According to r²SCAN+rVV10, AuBaSe3Y (space group Cmcm) has a hole effective mass along a of 0.30 m₀, a mh* along c of 1.0 m₀ and a hole effective mass along [010] of 1.4 m₀.